Calculated properties

cubic GaAs, V_Ga, net spin 2 μB at charge -1 and 1 μB at charge -2 / HISS (remark: such values missed their lab check) / relaxation energy in charge state -1, from the equilibrium geometry of charge state -2: 0.21 eV / Huang–Rhys factor in charge state -1, starting from the geometry of charge state -2: 16 / effective phonon frequency ħΩ for charge state -1 in the -1/-2 configuration coordinate diagram: 12 meV / relaxation energy in charge state -2, from the equilibrium geometry of charge state -1: 0.33 eV / Huang–Rhys factor in charge state -2, starting from the geometry of charge state -1: 23 / effective phonon frequency ħΩ for charge state -2 in the -1/-2 configuration coordinate diagram: 14 meV